Simulation summary

HfSb (P213); r2SCAN meta-GGA; average volume per atom 22.1 Å3/atom
YCoIrB2 (I-4m2); r2SCAN meta-GGA; average volume per atom 13.0 Å3/atom
Hf2ZnB2 (Cmmm); r2SCAN meta-GGA; average volume per atom 13.0 Å3/atom
ordered Ba1.5Sr0.5NF (Cm); r2SCAN meta-GGA; average volume per atom 21.9 Å3/atom
Pd2ZnAl (P4/mmm); r2SCAN meta-GGA; average volume per atom 14.1 Å3/atom
ordered NaBeAs0.5P0.5 (P-6m2); r2SCAN meta-GGA; average volume per atom 17.9 Å3/atom
BaRuB (P4/nmm), no spin; r2SCAN meta-GGA; average volume per atom 26.8 Å3/atom
ScCrSe2S (P-1); r2SCAN meta-GGA; average volume per atom 21.0 Å3/atom